First-principles data

We ran DFT (PBEsol) on the point defect Mo_Fe in delta-FeAl3Si2 (space group No. 60) (substituted fraction x = 1/4) and found that its substitution energy is 1.45 eV.
We ran N12 on the SrAg2Te2(10-11) surface (space group No. 164) (10.6-Å-thick slab) and found that its electron affinity is 2.96 eV.